First-principles data

formula; space group; system; method; remark; result
ordered PbS0.5Se0.5; Imma; -; PBEsol; -; average volume per atom 27.1 Å^3/atom
PdPt3Co4; Pmmm; at 12 gigapascals; LDA; -; "DOS within ~0.2 eV of EF 1.156 states/eV per atom; electron spin polarization in an energy window around EF -49.38 %; maximum site-projected spin moment 1.693 Bohr magnetons"
Sn2CuAg5; Pmm2; under biaxial strain of -2% in the (100) plane; PET-OMAD-S (machine-learned potential); -; average volume per atom 17.1 Å^3/atom
ScGaLu2O6; P-6m2; -; MACE-MPA-0+D3(BJ) (machine-learned potential); without LO-TO splitting; highest optical phonon frequency at Γ 669 cm-1